Computed values

Within transition-state theory on rev-vdW-DF2//r2SCAN+rVV10, the etch step *OH + *OH → *O + H2O(g) (H2O forming from OH and a neighbouring OH; once the site has reacted with 2 HBr) on bare monoclinic HfO2(001) (1.06 nm² cell) (remark: not checked against measurements; the initial surface may have a lower form; the products lie above the transition state; the surface is metastable, as it has a lower form) is found to have a log10 k for crossing the barrier at 25 °C (k in s⁻¹) of -7.6, a log10 k for crossing the barrier at 250 °C (k in s⁻¹) of 1.2 and a log10 k for crossing the barrier at 600 °C (k in s⁻¹) of 5.9.